{"compound": "YGa3O6", "space_group": "R3", "method": "DFT-HSE06", "remark": "doubtful: it includes the strain energy of another functional's geometry", "alloy formation enthalpy from the R3̄c parent compounds Ga₂O₃ and Y₂O₃ [meV atom⁻¹]": 47.86}